Calculated properties

When ZnTe:As (F-43m, N_As = 5.6×10²⁰ cm⁻³, 3.12% of Te sites) (neutral dopants in a periodic supercell, undoped r2SCAN+rVV10 lattice parameters) is calculated with r2SCAN (remark: not checked against measurements), the direction-averaged linear strain of the lattice at zero stress is -0.273 %, the solute lattice expansion coefficient (linear strain per solute number density) is -4.91 Å3 and the calculated ΔEg from dopant-induced strain only is 0.042 eV. We ran r2SCAN on AlSb:Ge (F-43m, N_Ge = 2.7×10²⁰ cm⁻³, 1.56% of Al sites) (neutral dopants in a periodic supercell, undoped r2SCAN+rVV10 lattice parameters) (remark: not checked against measurements) and found that its direction-averaged linear strain of the lattice at zero stress is 0.036 %, its solute lattice expansion coefficient (linear strain per solute number density) is 1.35 Å3 and its calculated ΔEg from dopant-induced strain only is 0.001 eV. When the Ia-3 phase of In2O3 in which iodine substitutes for 4.17% of the oxygen atoms (1.9×10²¹ dopants per cm³) (periodically repeated neutral dopants, lattice constants fixed at the undoped r2SCAN values) is calculated with r2SCAN (remark: not checked against measurements), the direction-averaged linear strain of the lattice at zero stress is 1.861 %, the solute lattice expansion coefficient (linear strain per solute number density) is 9.75 Å3 and the calculated ΔEg from dopant-induced strain only is -0.317 eV. When AlN (hexagonal, P63mc) with 2.78% Tl occupancy on the Al site (1.3×10²¹ cm⁻³) (periodically repeated neutral dopants, lattice constants fixed at the undoped r2SCAN values) is calculated with r2SCAN (remark: not checked against measurements), the direction-averaged linear strain of the lattice at zero stress is 0.522 %, the c-axis strain εc for an unconstrained cell is 0.659 %, the eigenstrain perpendicular to the c axis is 0.454 %, the solute lattice expansion coefficient (linear strain per solute number density) is 3.91 Å3 and the calculated ΔEg from dopant-induced strain only is -0.133 eV.